Compound, Symmetry, Case, Theory, Remark, Result
the reaction CCCH2O* → CCCHO* + H* on Ir(100), -, -, harmonic transition-state theory on r2SCAN+rVV10//rev-vdW-DF2, the same calculation in rev-vdW-DF2 missed its lab check on barriers, "log10 of the forward rate constant in s⁻¹ (200 °C) 4.3; log10 of the forward rate constant in s⁻¹ (300 °C) 5.8; log10 of the forward rate constant in s⁻¹ (400 °C) 6.9; log10 of the backward rate constant in s⁻¹ (300 °C, per site at unit coverages) 0.5"
product complex of the gas-phase ligand exchange Al(CH3CH(CH3)O)(CH3)2 + Ga(CH3)3 → Al(CH3)3 + Ga(CH3CH(CH3)O)(CH3)2, -, total electron spin 0, r2SCAN-D4//ωB97X-D3(BJ), not checked against measurements, enthalpy at 298 K relative to the separated reactants -115.2 kJ/mol
InGaZnO4, P2/m, "Si_Ga–F_i center, cation-ordered structure, total magnetic moment 1 μB for q = +1 and 0 μB for q = 0, metastable configuration at q = 0", HSE06, the same atoms are lower as another defect, mass-weighted displacement ΔQ between the charge states (+1/0) 7.55 amu^½ Å; largest displacement of an atom between the charge states (+1/0) 0.76 Å
diamond cubic Si, Fd-3m, "Au on Si's site next to interstitial Na, charge -2, atom: Na with 9 Si at 2.52 to 2.76 Å and 1 Au at 2.55 Å, part of the defect", r2SCAN ΔSCF, "such values missed their lab check, which had only other elements; one k-point can split like atoms by about 0.3 eV", core-level Na 1s binding-energy shift (relative to interstitial Na at charge +1) -1.66 eV; initial-state part of the Na 1s shift (relative to interstitial Na at charge +1) -1.58 eV; final-state (screening) part of the Na 1s shift (relative to interstitial Na at charge +1) -0.08 eV
amorphous InGaZnO_x (In/Ga/Zn molar ratio 2/1/2), -, "O atom (bonded to 2 In and 2 Ga; 2.79 Å from the defect) at an O vacancy holding one H (charge +1; as H on metal; the missing O was bonded to 2 In and 1 Zn; nearest metals In at 2.1 Å, Zn at 2.5 Å, Zn at 2.6 Å, In at 2.7 Å and Zn at 3.2 Å)", LAK on r2SCAN geometries, such values missed their lab check; a learned potential made the glass, quadrupole coupling C_Q of ¹⁷O 2.75 MHz
monoclinic HfO2, -, "S_O–Cu_i center, charge 0, spin 1/2, on the O site with 3 Hf at a mean 2.08 Å, about C1 symmetry, nucleus: Hf with 7 O at 2.08 to 2.25 Å and 1 Cu at 2.84 Å, 2.84 Å from the atom with the most spin", HSE06, this charge is never the stable one, net spin on the atom (in its Voronoi cell) 0.085 electrons; net p spin on the atom (in its PAW sphere) 0.001 electrons; net d spin on the atom (in its PAW sphere) 0.069 electrons
parallel bilayer of Bi2Se3 midway between AbCaB CaBcA and AbCaB AbCaB stacking, -, "stacking sequence read from the bottom up, capital letters denote anions", r2SCAN+rVV10, not checked against measurements, energy relative to AbCaB CaBcA stacking 33.94 meV per unit cell; interlayer spacing between the facing atomic planes 3.064 Å
near-interface N_O in an a-Al2O3/a-InGaZnO4 stack, -, "6.6 Å deep in the a-InGaZnO4 layer measured from interface 2, bonded to 2 Ga, 1 In and 1 Zn", HSE06, one site in one model; a metastable level; the glass itself may hold the carrier; includes a wider rearrangement of the stack; not converged with the cell's size; an unsure charge correction; its depth differs with its charge; this method missed its lab check; includes rebonding, mass-weighted displacement ΔQ between the charge states (+3/+2) 18.0 amu^½ Å